Calculated properties

formula & symmetry & case & theory & remark & result \\
\hline
Ba4CuAgO8 & Cmmm & - & DFT-r2SCAN & - & mean atomic volume 15.5 Å³/atom \\
Ca₂PtAu & P2₁/m & (010) surface, 6.6 Å thick & DFT-HSE06 & - & work function φ 3.17 eV \\
NbAuAl & P6̄m2 & (112̄0) surface, 6.6 Å thick & DFT-PBEsol & - & γ_surf 1.89 J m-2 \\
W₃MoSe₅Te₃ & P1 & neutral antisite Se on the Te sublattice (next to 3 W), simulation box of 24 atoms & rVV10 & doubtful: it relaxed to a cell whose proportions differ from the given one's by over 8% & calculated maximum bandgap in the neighbourhood of the Fermi energy 0.841 eV; calculated energy of the lowest unoccupied state relative to the highest occupied state 0.841 eV \\
Rb2NaLiTe2 & P-4m2 & neutral Li vacancy, 24-atom cell & DFT-r2SCAN & - & average outward displacement of the defect's nearest neighbors 0.191 Å; maximum atomic displacement in the host lattice 0.207 Å \\
InGaB₄As₆ & Cm & - & DFT-r2SCAN & - & mean atomic volume 17.0 Å³/atom \\
In₂S₂Se & - & neutral S vacancy in a sheet, relative to the pure elements, supercell of 35 atoms & DFT (LDA) & - & E_form 1.71 eV \\
Ba3LaTi4O12 & P4/mmm & - & DFT-HSE06 & - & DOS within ~0.4 eV of EF 0.174 states/eV per atom \\
Y₃CuZn₂ & P4/mmm & (110) surface, 9.8 Å thick & WC & - & work function φ 2.64 eV \\
ZnNbF₆ & P312 & neutral Nb self-interstitial, simulation box of 24 atoms & DFT-HSE06 & doubtful: the run may have ended in a false, metastable or unconverged electronic or spin state & DOS within ~0.4 eV of EF 0.268 states/eV per atom \\
ordered Ba₀.₅Ca₀.₅ & P4/nmm & (100) surface, 14.0 Å thick & r²SCAN+SOC & - & work function φ 2.49 eV \\
Ba2TiSnO6 & Fm-3m & Pb substituting for Ba, 1 in 8 & DFT-r2SCAN & - & energy of substitution 4.52 eV \\
SrInGaO₄ & Imma & - & DFT-r2SCAN & - & formation energy from the elements -2.20 eV/atom \\
Rh₃Al & I4/mmm & Pb dopant on an Al site, on 1 of 8 sublattice sites & MACE-MPA-0 (machine-learned potential) & - & energy of substitution 2.38 eV \\
Ba₂SrPt₇B₂ & C2/m & neutral Ba vacancy, simulation box of 36 atoms & DFT-PBEsol & - & DOS within ~0.4 eV of EF 0.291 states/eV per atom \\
Ba3MgTaNbO9 & P3m1 & neutral Nb interstitial, 30-atom cell, from the pure elements & DFT (LDA) & doubtful: it includes the strain energy of another functional's geometry & E_form 6.21 eV \\
Ag4C4N4TeS3 & Pm & - & vdW-DF2 & doubtful: it includes the strain energy of another functional's geometry & enthalpy of mixing ΔH_mix from the Pnnm end members AgCNS and AgCNTe 9.265 meV per atom \\
Ca2Cu3InGa4 & P-4m2 & neutral Ga-on-Ca antisite, 30-atom cell, from the pure elements & DFT-r2SCAN & - & E_form 2.19 eV \\
CaZnPH & R3̄m & neutral H vacancy, simulation box of 32 atoms & DFT-PBEsol & - & net spin magnetisation per cell 1 μB; maximum local spin moment 0.106 μB \\
Mn₂Co₄ZnIn & P4/mmm & - & DFT-r2SCAN & doubtful & element-resolved orbital moment for the most magnetic element 0.009 μB; enthalpy of mixing ΔH_mix from the Fm3̄m end members MnCo₂Zn and MnCo₂In 8.238 meV per atom \\
U2BiN2 & I4/mmm & (101) surface, 7.4 Å film & DFT (LDA) & - & work function φ 2.64 eV \\
MgAl₂Se₄ & - & Cd dopant on an Al site in a sheet, on 1 of 8 sublattice sites & DFT (LDA) & doubtful & net spin magnetisation per cell 0.000 μB; maximum local spin moment 0.000 μB \\
Ir₂In₃ & - & slab cut parallel to the (0001) plane, approximately 11 Å thick, with Ga on the outermost In sites & DFT-PBEsol & - & work function φ 4.89 eV \\
Lu₂Ge₂O₇ (lutetium pyrogermanate) & C2/m & (110) surface, 16.1 Å thick & DFT-HSE06 & - & γ_surf 0.96 J m-2 \\